Calculated properties

Q: What does DFT (r2SCAN) give for NaCaTi2W2Co4GeAs5 [Pm]?
A: The G is 54 GPa and the Young's modulus (Y) is 139 GPa.

Task: estimate the DFT (r2SCAN) result for LaAg6Cd5 [#88].
Answer: G 14 GPa and Young's modulus (Y) 40 GPa

Task: estimate the r2SCAN+rVV10 result for skutterudite Sn3Ir2S3.
Answer: G 68 GPa and Young's modulus (Y) 171 GPa

Q: What does r2SCAN+rVV10 give for Ca2MgTe3 [#10]?
A: The G is 16 GPa and the Young's modulus (Y) is 42 GPa.

Q: What does r2SCAN+rVV10 give for CuIn5Se8 [P-42m]?
A: The G is 18 GPa and the Young's modulus (Y) is 47 GPa.

Task: estimate the DFT (r2SCAN) result for VS3 [#1].
Answer: G 10 GPa and Young's modulus (Y) 27 GPa

Q: What does DFT (r2SCAN) give for GaAl2C [P3m1]?
A: The G is 66 GPa and the Young's modulus (Y) is 166 GPa.

Q: What does r2SCAN+rVV10 give for Mg11HgAs8 [C2]?
A: The G is 29 GPa and the Young's modulus (Y) is 73 GPa.

Q: What does r2SCAN+rVV10 give for HgGeSb2 [#122]?
A: The G is 24 GPa and the Young's modulus (Y) is 61 GPa.

Task: estimate the DFT (r2SCAN) result for hexagonal barium aluminum oxide [#173].
Answer: G 42 GPa and Young's modulus (Y) 109 GPa

Task: estimate the DFT-LDA result for Na2Pd3B [#191].
Answer: G 24 GPa and Young's modulus (Y) 65 GPa

Q: What does DFT (r2SCAN) give for tin sesquiselenide (Sn2Se3) [#148]?
A: The G is 14 GPa and the Young's modulus (Y) is 38 GPa.

Task: estimate the DFT (r2SCAN) result for MgTi2N3 [Fddd].
Answer: G 193 GPa and Young's modulus (Y) 459 GPa

Task: estimate the DFT (r2SCAN) result for TaNiB2 [#62].
Answer: G 197 GPa and Young's modulus (Y) 486 GPa

Task: estimate the DFT (r2SCAN) result for ScTaCN [P4/nmm].
Answer: G 208 GPa and Young's modulus (Y) 496 GPa

Task: estimate the r2SCAN+rVV10 result for LiHfRhSn [F-43m].
Answer: G 77 GPa and Young's modulus (Y) 197 GPa